Simulation summary

When LiCaZn2 (space group #216) is calculated with RPBE, the average volume per atom is 19.0 Å3/atom.